First-principles data

PET-OMAD-S (machine-learned potential) gives CuBiS2 in Pnma a formation energy of -0.33 eV/atom. Experimentally, it has a formation enthalpy of -138.2 kJ/mol (298 K, EMF).
PBE+D3 predicts that monoclinic BiNa₆O₈Sb in P2 (remark: doubtful: it includes the strain energy of another functional's geometry) has a formation energy of -1.57 eV/atom.
DFT (PBE) gives tetragonal AlTa in P4/mmm (remark: doubtful: it includes the strain energy of another functional's geometry) a formation energy of -0.22 eV/atom. When AlTa (phase not stated) is measured, the formation enthalpy is -19.2 kcal/mol (298 K).
PET-OMAD-S+D3(BJ) (machine-learned potential) gives rhombohedral ordered Ga₀.₂₅Al₀.₇₅P₀.₅Sb₀.₅ in R3m a formation energy of -0.17 eV/atom.
MACE-MPA-0 (machine-learned potential) predicts that orthorhombic Lu₃O₇Ta in Cmcm has a formation energy of -3.59 eV/atom.
PBE+D3(BJ) predicts that rhombohedral Se₂SnZn in R3m has a formation energy of -0.40 eV/atom.
DFT (PBE) gives monoclinic HfS₄V in P2/c (remark: doubtful: it includes the strain energy of another functional's geometry) a formation energy of -1.20 eV/atom.
DFT (PBEsol) gives monoclinic Al₄Co₃ in Cm a formation energy of -0.36 eV/atom.
DFT (PBEsol) gives a two-dimensional structure of monoclinic NbPdS₆Ta in Cm (1 layer) (remark: doubtful: it includes the strain energy of another functional's geometry) a formation energy of -0.92 eV/atom.
PBE+D3(BJ) predicts that alpha-titanium nitride iodide in Pmmn has a formation energy of -1.35 eV/atom.
DFT-LDA gives chalcopyrite ZnGeAs2 in I-42d a formation energy of -0.13 eV/atom. When ZnGeAs2 (I-42d) is measured, the formation enthalpy is -73.2 kJ/mol.
DFT (PBE) predicts that β-trigermanium tetranitride in P6₃/m (remark: doubtful: it includes the strain energy of another functional's geometry) has a formation energy of -0.04 eV/atom. When Ge3N4 (phase not stated) is measured, the formation enthalpy is -15.1 kcal/mol (298 K).
DFT-LDA gives a two-dimensional structure of rhombohedral CrIP in R3m (1 layer) (remark: doubtful: it includes the strain energy of another functional's geometry) a formation energy of 0.09 eV/atom.
DFT (PBEsol) predicts that M'-lutetium orthotantalate has a formation energy of -3.32 eV/atom.
revPBE gives Y7InO12 in Pm (remark: doubtful: it includes the strain energy of another functional's geometry) a formation energy of -3.08 eV/atom.
DFT (PBE) gives rhombohedral Ag₆BiSbSe₆ in R3 a formation energy of -0.15 eV/atom.
PBE+rVV10L gives rhombohedral InO₃Ti in R3c (remark: doubtful: it includes the strain energy of another functional's geometry) a formation energy of -2.23 eV/atom.
r2SCAN+D3(BJ)-ATM gives tetragonal ordered In₀.₂₅Ga₀.₂₅Al₀.₅Sb in P-4m2 (remark: doubtful: it includes the strain energy of another functional's geometry) a formation energy of -0.20 eV/atom.
PET-OMAD-S (machine-learned potential) gives monoclinic NbS₅SeW₂ in Cm (remark: doubtful: it includes the strain energy of another functional's geometry) a formation energy of -0.95 eV/atom.
PBE+D3 gives monoclinic ordered ZnGa₀.₅Al₀.₅InO₄ in C2/m (remark: doubtful: it includes the strain energy of another functional's geometry) a formation energy of -1.86 eV/atom.
DFT (PBE) predicts that orthorhombic BaI₂OSr in Ima2 has a formation energy of -2.24 eV/atom.
SevenNet-0 (machine-learned potential) predicts that rhombohedral ordered Si₂.₅Ge₀.₅N₄ in R-3m has a formation energy of -0.78 eV/atom.
r2SCAN+D4 gives monoclinic As₃Bi₂Br₃In₂ in Cm (remark: doubtful: it includes the strain energy of another functional's geometry) a formation energy of -0.45 eV/atom.
SCAN predicts that ScIn3O6 in Cm has a formation energy of -2.29 eV/atom.
DFT (PBEsol) gives HfGe3O8 in P2/m a formation energy of -2.21 eV/atom.
MACE-MPA-0 (machine-learned potential) predicts that rhombohedral ordered In₀.₈Ga₀.₂Sb in R3m has a formation energy of -0.12 eV/atom.
SevenNet-l3i5 (machine-learned potential) gives rhombohedral ordered Al₁.₅Ga₀.₅O₃ in R3 a formation energy of -2.71 eV/atom.
rSCAN predicts that orthorhombic ordered W₀.₅Mo₀.₅Si₂ in Cmmm (remark: doubtful: it includes the strain energy of another functional's geometry) has a formation energy of -0.38 eV/atom.
SevenNet-l3i5 (machine-learned potential) gives wurtzite MgO in P63mc a formation energy of -2.62 eV/atom. Measurements on MgO (fcc, Fm-3m) find a formation enthalpy of -143.84 kcal/mol (298 K).
r2SCAN meta-GGA gives monoclinic ordered Mg₁.₅Zn₀.₅SnO₄ in Pm (remark: doubtful: it includes the strain energy of another functional's geometry) a formation energy of -2.26 eV/atom.
DFT (PBEsol) predicts that orthorhombic ordered W₀.₈Mo₀.₂N in Amm2 has a formation energy of -0.55 eV/atom.
MACE-MPA-0 (machine-learned potential) gives IrCu in P4/mmm a formation energy of 0.26 eV/atom.